compound; symmetry; theory; result
SbBr3; Pnma; DFT-r2SCAN; high-frequency dielectric constant ε∞ (r2SCAN) 4.33
Al2O7SiSr2; P2_1; DFT-r2SCAN; volume 13.5 Å³/atom
sodium hexafluorobismuthate; R-3; r2SCAN+rVV10; "calculated density 4.88 g/cm3; decomposition energy ΔEd (compound minus competing phases) -69 meV per atom; atomization energy per atom 3.49 eV/atom"
(201) AlNb6Os surface; Pm-3; DFT-r2SCAN; surface energy γ 2.71 J m⁻²